Computed values

When a Zn atom (bonded to 5 O; 2.72 Å from the defect) at interstitial H (charge +1; as a hydroxyl; nearest metals Ga at 2.4 Å, Ga at 2.5 Å, Zn at 2.7 Å, Ga at 3.0 Å and Ga at 3.1 Å) in InGaZnO4 in the amorphous state is calculated with LAK on r2SCAN geometries (remark: such values missed their lab check; a learned potential made the glass), the ⁶⁷Zn NMR quadrupolar coupling parameter C_Q is 11.7 MHz. We ran DFT (r2SCAN) on an In atom (bonded to 6 O; 3.95 Å from the defect) at interstitial H (charge +1; as a hydroxyl; nearest metals Ga at 2.3 Å, Zn at 2.4 Å, Ga at 2.5 Å, Zn at 2.7 Å and Ga at 2.9 Å) in amorphous In-Ga-Zn oxide (In:Ga:Zn = 1:2:1) (remark: not checked against measurements; a learned potential made the glass; without the cell's charged background, about 0.2 eV higher per unit of positive charge; with the core hole its sign may differ) and found that its initial-state In 1s core-level shift (CLS) from the mean In binding energy in the defect-free film is -0.18 eV and its initial-state chemical shift of the In 1s XPS binding energy from the same atom's defect-free value is -0.07 eV. We ran HSE06 (partly with r2SCAN force constants) + T-matrix and Boltzmann transport on O on P's site in zinc-blende GaP (F-43m) (charge -1, no free-carrier scattering) (remark: the same calculation in r2SCAN missed its lab check on dopants that give free carriers; the defect's scattering is probably a little low; from a small supercell, whose images affect the defect strongly) and found that its defect concentration at which κ_latt(300 K) is 10% below its defect-free value is 1.8e+18 cm⁻³ and its defect concentration at which κ_latt(300 K) is 50% below its defect-free value is 3.3e+19 cm⁻³. We ran r2SCAN+rVV10 on Ca-V co-doped wurtzite AlN with 16.7% Ca and 8.33% V on the cation sites (zero pressure, single Al36Ca8V4N48 SQS realization, uniform (no nucleation or domain walls) switching through the layered hexagonal structure) (remark: not checked against measurements) and found that its ferroelectric switching barrier is 228.6 meV per formula unit, its E_reversed − E_initial (dopants fixed in place) is 19.3 meV per formula unit and its spontaneous polarization P_s (half the switched charge along c) is 126.5 μC cm⁻². When carbon at the Σ3 (111)[1-10] symmetric tilt grain boundary in fcc rhodium (most energetically favourable site, 1 impurity atom per 0.75 nm²) is calculated with DFT (r2SCAN), the nearest Rh neighbor distance of the C solute is 1.99 Å, the Bader charge on the C solute atom is -0.59 e and the volume of the Voronoi polyhedron around the C solute is 8.0 Å3. When an O atom (bonded to 2 In and 2 Zn; 3.42 Å from the defect) at an O vacancy (charge +2; the missing O was bonded to 1 In and 3 Zn; nearest metals Zn at 2.0 Å, Zn at 2.0 Å, Zn at 2.3 Å, In at 2.7 Å and In at 3.3 Å) in amorphous In-Zn oxide (In:Zn = 2:1) is calculated with HSE06 on r2SCAN geometries (remark: such values missed their lab check; a learned potential made the glass; the sign means little, as η is near 1), the C_Q(¹⁷O) is 1.81 MHz. When the Li + Y system (two neutral atoms in free space) (lowest electronic state found, relative to the separated-atom limit) is calculated with scalar-relativistic r2SCAN (remark: not checked against measurements), the potential energy of interaction with the atoms 0.1 Å apart is 8117.8 eV, the potential energy of interaction with the atoms 0.125 Å apart is 5621.0 eV, the potential energy of interaction with the atoms 0.15 Å apart is 4067.8 eV, the potential energy of interaction with the atoms 0.2 Å apart is 2352.7 eV, the potential energy of interaction with the atoms 0.25 Å apart is 1513.0 eV and the potential energy of interaction with the atoms 0.3 Å apart is 1047.6 eV. When the 2H polytype of MoS2 (P63/mmc) with niobium replacing 12.5% of the molybdenum (2.3×10²¹ dopant atoms per cm³) (ordered uncharged dopants in a bulk layered crystal, r2SCAN+rVV10-optimized lattice of the undoped material, spin-orbit effects ignored) is calculated with LAK on r2SCAN+rVV10 geometries (remark: not checked against measurements), the doping-induced energy shift of the bottom level of the split CB edge manifold is 0.083 eV, the fraction of conduction-band-edge spectral weight in the lowest of the split levels is 71 %, the doping-induced shift of the second-lowest level of the split conduction band edge is 0.155 eV and the spectral weight (split conduction band edge, 2nd-lowest level) is 19 %. We ran hybrid DFT (HSE06) on Nb on Si's site in diamond cubic Si (Fd-3m) (in its lowest form at each charge) and found that its relaxation volume of the defect with charge -1, electron chemical potential at the VBM is 9.9 Å3, its ΔV_rel (q = -1, E_F = E_C) is 12.8 Å3, its dE_f/dε_∥ ((001) biaxial strain, tension positive, charge state -1, E_F = E_VBM) is -76 meV/% and its first derivative of the defect formation energy with respect to tensile strain, [110] uniaxial stress, q = -1, Fermi level pinned at the top of the valence band is -36 meV/%. When vacancy-compensated Ba-doped Pca2₁ ZrO2, Ba on 6.25% of cation sites and vacancies on 3.12% of O sites (biaxially strained (0%) (001) film, one Zr30Ba2O62 special quasi-random supercell, monodomain state, direction 1 the long axis and direction 3 the polar axis, with P measured from fluorite) is calculated with DFT-PBEsol (remark: not checked against measurements), the elastic modulus C11 is 323 GPa, the elastic modulus C22 is 302 GPa, the elastic modulus C33 is 313 GPa, the elastic modulus C23 is 100 GPa, the elastic modulus C13 is 99 GPa and the elastic modulus C12 is 121 GPa. We ran HSE06 ΔSCF on r2SCAN+rVV10 geometries on an O atom (in C2H3O2; bonded to C, and to Zn of the surface; one of 2 alike) of reacted acetic acid (split into C2H3O2 (on Zn) and H (on O)) on ZnO(0001) (wurtzite, hydroxylated, 5.6 bridging OH/nm²) (at a coverage of 0.92/nm²) (remark: the slab has an unscreened polarization field; the slab's own field lowers the top's lines by roughly 0.2 eV against the substrate's; other products may be lower) and found that its O 1s core-level binding energy (CLBE, from the surface's pre-adsorption vacuum level, aligned to one measured peak) is 535.13 eV and its binding energy offset of the oxygen 1s photoemission peak from the substrate's own peak is 2.01 eV. When Te-doped rutile TiO2 (1 Te replacing Ti in 16 formula units) (stress-free, space group Fmm2) is calculated with r2SCAN+rVV10 (remark: not checked against measurements; its symmetry isn't settled), the fraction of O character at the top of the valence band is 0.56, the fraction of Ti character at the top of the valence band is 0.23, the fraction of Te character at the top of the valence band is 0.21, the Ti weight at the conduction band minimum (CBM) is 0.95 and the O weight at the conduction band minimum (CBM) is 0.05. When the reaction AlHCl* → AlH* + Cl* on Al-terminated Al3Ti(110) is calculated with r2SCAN+rVV10//rev-vdW-DF2 (remark: the same calculation in rev-vdW-DF2 missed its lab check), the transition-state energy relative to the adsorbed reactant is 0.39 eV. When C atoms randomly occupying interstitial sites in ruthenium aluminide (Pm-3m) (6.1 defects per 100 lattice sites) is calculated with DFT-PBEsol, the crystallographic density D_x is 7.85 g cm⁻³ and the relative volume difference from the pristine crystal with the same number of sites (uncertain by 0.5 percentage points or more) is 3.9 %. When the reaction Si-Si + NH3 → Si-NH2 + H-Si of one molecule with one Si-Si bond in amorphous Si40C44H60 (SiC:H, [H] = 42 at.%) (Si–Si scission at a site chosen as representative, 2.21 Å bond, target Si bound to 1 H, 2 C and 1 Si, leaving-group Si to 3 C and 1 Si at 88°, 100° and 115° to the cleaved bond) is calculated with transition-state theory on r2SCAN+rVV10 (remark: not checked against measurements; the glass is a bond-switching model; other bonds change too; may be several orders of magnitude too high; the attacked bond doesn't fully break; no tunnelling or back reaction), the log₁₀ k (k in s⁻¹, from the reactant complex, 25 °C) is -36.9 and the log10 per-bond rate (s⁻¹, equilibrated with 1 bar of gas, 25 °C) is -43.4. When the elementary step SiF2I2* + * → SiF2I* + I* on C54-TiSi2(111) with Si termination is calculated with optB88-vdW//rev-vdW-DF2 (remark: not checked against measurements), the reaction energy for separately adsorbed reactants and products is -1.00 eV. We ran optB88-vdW//rev-vdW-DF2 on *CF3CHO → *CF3CO + *H over Ir(111) (remark: the same calculation in rev-vdW-DF2 missed its lab check; the saddle is mainly another motion than the bond's breaking) and found that its transition-state energy relative to the adsorbed reactant is 0.22 eV and its E_TS relative to the gas-phase reactant is -0.93 eV. We ran DFT (r2SCAN) on yttrium-substituted ZrO2 in the polar oIII phase (Pca2_1, 12.5 cat.% dopant aggregated on neighboring cation sites, compensated by V_O on 3.12% of the O sublattice) (σ = 0, Zr28Y4O62 cell, lowest unconstrained +P → −P path found for 32 f.u.) (remark: not checked against measurements; the polar phase is strongly distorted) and found that its ferroelectric switching barrier is 48.4 meV per formula unit. When H2* + Cl* → HCl* + H* on an Co/Si-terminated CoSi(100) slab is calculated with harmonic transition-state theory on optB88-vdW//rev-vdW-DF2 (remark: the same calculation in rev-vdW-DF2 missed its lab check on barriers; no saddle was found on the path), the common logarithm of the rate constant of the forward reaction in s⁻¹ per site, at 200 °C and unit coverages is 1.8, the common logarithm of the rate constant of the forward reaction in s⁻¹ per site, at 300 °C and unit coverages is 4.0, the common logarithm of the rate constant of the forward reaction in s⁻¹ per site, at 400 °C and unit coverages is 5.5 and the log₁₀(k_−1/s⁻¹), reverse step, per site with θ = 1 for each reacting adsorbate, T = 300 °C is 13.1. We ran harmonic transition-state theory on RPBE//rev-vdW-DF2 on the reaction NH3* → NH2* + H* on Mo(110) precovered with 8.9 Cl per nm² (1.12 nm² cell) (remark: the layer rearranges into a higher form than its reference, and a lower one may exist; the barrier may be too high, as the path starts above the reactants' lowest state) and found that its log₁₀(k_−1/s⁻¹), reverse step, per site with θ = 1 for each reacting adsorbate, T = 300 °C is 3.0. When the gas-phase reaction In(OEt)3 + NH3 → In(NH2)(OEt)2 + EtOH is calculated with r2SCAN-D4//PBE0-D3(BJ) (remark: not checked against measurements; the saddle lies below the separated products; the reactants first form a complex; the barrier from the reactants' complex may be much higher), the enthalpy of activation at 298 K (one step, relative to separated reactants) is -48.1 kJ/mol. We ran RPBE//rev-vdW-DF2 on SiBr2I2* → SiBr2I* + I* on the Si-terminated NbSi2(10-12) surface (remark: not checked against measurements) and found that its reaction energy for separately adsorbed reactants and products is -1.33 eV. When the H–vacancy complex (H(i)–V(N)) in sinoite (disilicon dinitride oxide) (charge -1, spin 1/2, about C1 symmetry, nucleus: Si with 1 O at 1.63 Å and 3 N at 1.72 to 1.73 Å, 3.13 Å from the atom with the most spin) is calculated with hybrid DFT (HSE06) (remark: this charge is never the stable one; the isotropic part lacks core polarization), the ²⁹Si principal hyperfine coupling constant (smallest in magnitude) is -44.2 MHz, the ²⁹Si A-tensor principal component of second-largest magnitude is -44.3 MHz and the largest-magnitude principal component of A(²⁹Si) is -52.9 MHz. When the N2 adsorption complex on Si0.5Ge0.5(100)-(2x1) at an chlorine coverage of one atom per dimer atom (not dissociated, surface concentration 0.82E14 cm-2) is calculated with r2SCAN+rVV10 (remark: not checked against measurements; one random arrangement of the alloy), the electronic adsorption energy ΔE_ads, exothermic negative is -0.09 eV. We ran r2SCAN molecular dynamics on one impact of a neutral 14.3 eV Xe atom on bare Pt(111) (incident at 45° from the normal, on a line that passes 0.92 Å from Pt at the top and 1.05 Å from Pt at the top, slab at 0 K, depths below the host's highest atom, negative above it) (remark: one trajectory, not a mean) and found that its projectile depth d(t = 87.2 fs) is -1.81 Å, its projectile depth d(t = 94.9 fs) is -1.80 Å, its projectile depth d(t = 139.2 fs) is -2.49 Å, its projectile depth d(t = 180.9 fs) is -3.30 Å, its projectile depth d(t = 201.6 fs) is -3.70 Å and its projectile depth d(t = 243.4 fs) is -4.50 Å. We ran r2SCAN+rVV10 on rescaled rev-vdW-DF2 geometries on Cl_Si defect 4.5 Å beneath the Mo/Si-terminated tetragonal MoSi2(110) surface (remark: the same calculation in rev-vdW-DF2 missed its lab check on pure metals) and found that its formation energy of substitutional Cl on the Si site relative to HCl(g) − 1/2 H2(g) and Si(s) is 4.25 eV. When a freestanding (210)-oriented brookite (Pbca) TiO2 film 3 cation layers thick (bare slab, Miller indices for a 9.2 × 5.4 × 5.1 Å cell) is calculated with r2SCAN+rVV10 (remark: not checked against measurements), the effective co-ordination number of cation layer 1, counting inwards from each face and averaging the two is 5.1 and the effective co-ordination number of cation layer 2, counting inwards from each face and averaging the two is 5.8. When the reaction CH3CH2CH2CH3* → CH3CH2CH2CH2* + H* on Al/Ni-terminated NiAl(110) is calculated with optB88-vdW//rev-vdW-DF2 (remark: the same calculation in rev-vdW-DF2 missed its lab check), the transition-state energy relative to the adsorbed reactant is 1.46 eV and the E_TS relative to the gas-phase reactant is 1.02 eV. We ran DFT (r2SCAN) on the H–Si complex (H(i)–Si(C)) in diamond (carbon) (charge state +1) (remark: such values missed their lab check) and found that its initial-state chemical shift of the carbon 1s binding energy for one atom 1.4 Å from the centre of the defect, referenced to the perfect lattice is -0.09 eV, its initial-state chemical shift of the carbon 1s binding energy for one atom 1.6 Å from the centre of the defect, referenced to the perfect lattice is 2.24 eV, its initial-state chemical shift of the carbon 1s binding energy for one atom 1.8 Å from the centre of the defect, referenced to the perfect lattice is -0.32 eV, its initial-state chemical shift of the carbon 1s binding energy for one atom 1.9 Å from the centre of the defect, referenced to the perfect lattice is 1.25 eV, its initial-state chemical shift of the carbon 1s binding energy for one atom 2.0 Å from the centre of the defect, referenced to the perfect lattice is 2.09 eV and its C 1s BE shift vs. the defect-free crystal in the initial-state approximation (single atom 2.1 Å from the defect centre, 3rd highest in value of 3 environments at this distance) is -0.53 eV. When the gas-phase dissociation ZrCl2(NEt2)⁻ → ZrCl2 + NEt2⁻ is calculated with ωB97M-V//ωB97X-D3(BJ) (remark: not checked against measurements), the fragmentation energy at 0 K is 4.25 eV. When an O atom (bonded to 1 Si at 1.63 Å and 2 Hf at 2.08 to 2.22 Å; 4.7 Å from the defect's centre; 1.0 Å into the amorphous HfO2 from the interface) at an O vacancy (charge -2; 3.1 Å into the amorphous SiO2 from the interface) in a stack of a-HfO2 on a-SiO2 is calculated with r2SCAN ΔSCF on HSE06 geometries (remark: atoms' shifts narrowly missed their lab check; one small model of the interface), the O 1s core-level shift relative to the same atom in the defect-free structure is -0.66 eV. We ran HSE06+rVV10 on r2SCAN+rVV10 geometries on one silver atom on free-standing graphene with a double vacancy whose 4 edge atoms are replaced by oxygen (remark: not checked against measurements) and found that its energy barrier for passing through the monolayer from the landing site is 2.06 eV.